Calculated properties

* PbN3Br (Pnma), C_N center (site 3 of 3), 1 in every 24 substituted: PBEsol substitutional energy 2.70 eV
* CoTl$_2$GeO$_6$ (R3, No. 146), indium on the germanium site (In$_{\mathrm{Ge}}$), 1/4 substitution: r²SCAN substitutional energy 0.77 eV
* CoAuSn$_2$ (P-3m1, No. 164), nickel on the cobalt site (Ni$_{\mathrm{Co}}$), 1/9 substitution: r²SCAN substitutional energy -0.67 eV
* VMoO$_5$ (P4/n, No. 85), niobium on the molybdenum site (Nb$_{\mathrm{Mo}}$), 1/4 substitution: HSE06 (remark: doubtful) substitutional energy -1.08 eV
* Rb$_4$CdZnSn$_2$ (C2/m, No. 12), indium on the zinc site (In$_{\mathrm{Zn}}$), 1/4 substitution: HSE06 (remark: doubtful: it includes the strain energy of another functional's geometry) substitutional energy 0.20 eV
* In$_6$NP$_5$ (Pmm2, No. 25), iron on the indium site (Fe$_{\mathrm{In}}$) (site 4 of 4), 1/12 substitution: SevenNet-0 (machine-learned potential) substitutional energy 0.37 eV
* Cu$_2$HgSnSeTe$_3$ (Cm, No. 8), bromine on the selenium site (Br$_{\mathrm{Se}}$), 1/4 substitution: r²SCAN substitutional energy 0.26 eV
* Ca$_3$Al$_2$P$_4$ (C2/c, No. 15), lead on the aluminum site (Pb$_{\mathrm{Al}}$), 1/8 substitution: PBEsol substitutional energy 2.84 eV
* Na2AcSbTe4 (P2/m), Bi substituting for Te (next to 2 Ac, 3 Na and 1 Sb), 1 in 16: PET-OMat-S (machine-learned potential) substitutional energy 2.08 eV
* TaPtSe$_2$Te$_2$ (P-3m1, No. 164), arsenic on the selenium site (As$_{\mathrm{Se}}$), 1/8 substitution: BEEF-vdW substitutional energy 0.39 eV
* Ni$_5$O$_8$ (R-3m, No. 166), chlorine on the oxygen site (Cl$_{\mathrm{O}}$) (3-fold site), 1/16 substitution: PBEsol (remark: doubtful: the cells may be in different spin or electronic states, so their differences needn't come from the stated change) substitutional energy 1.54 eV
* Ge$_6$S$_3$SeTe$_2$ (P1, No. 1), arsenic on the tellurium site (As$_{\mathrm{Te}}$) (site 1 of 2), 1/4 substitution: LDA substitutional energy 0.19 eV